Calculated properties

## cadmium zinc telluride Cd$_{2}$Zn$_{3}$Te$_{5}$ (space group I$\bar{4}$m2, No. 119), applied [100]–[001] shear of +3.6%
PBEsol results
E$_{strained}$ − E$_{unstrained}$: 3.126 meV/atom
τ: 0.917 GPa

## Hf-Ti-In compound Hf$_{3}$Ti$_{3}$In$_{2}$ (space group C222, No. 21)
r²SCAN results
ΔH$_{f}$: -0.16 eV/atom